DFT results

[PET-MAD-S 1.6+D3(BJ) (machine-learned potential)] Ga8TeSe7 in P3m1, +1.5% uniaxial strain along [11-20], other dimensions held: lowest q = 0 optical phonon frequency ν_opt (minus sign if imaginary) = 11.85 cm-1
[AM05] Rh₅Mo in P6̄2m: electronic DOS in a window of about ±0.2 eV centered on the Fermi energy = 1.142 states/eV per atom